First-principles data

- Mg5Ag2 [Ibam]: DFT (r2SCAN) absorption of a small sphere in water (400 to 700 nm) 10 μm²/μm³, absorption of a small sphere in water (700 to 1350 nm) 2.3 μm²/μm³
- Na1 O5 Ti1 V1 [No. 15]: r2SCAN shifted to the HSE06 gap refractive index at long wavelengths 2.15, electronic permittivity 4.62, refractive index at 589 nm 2.24, birefringence at long wavelengths 0.190, birefringence at 589 nm 0.220, Abbe number 17
- scheelite-type BaWO4 [I41/a]: DFT (r2SCAN) elastic constant (C11) 98.9 GPa, elastic constant (C12) 57.4 GPa, elastic constant (C13) 44.2 GPa, elastic constant (C33) 85.4 GPa, elastic constant (C44) 28.5 GPa, elastic constant (C66) 35.9 GPa
- Ga1 O6 Sc3 [No. 148]: DFT (r2SCAN) electrons per atom (filled shells, Sc 3d) 1.2, band centre from the valence band top (filled shells, Sc 3d) -2.17 eV, electrons per atom (filled shells, Ga 4s) 0.5, band centre from the valence band top (filled shells, Ga 4s) -5.28 eV, electrons per atom (filled shells, Ga 4p) 0.7, band centre from the valence band top (filled shells, Ga 4p) -3.33 eV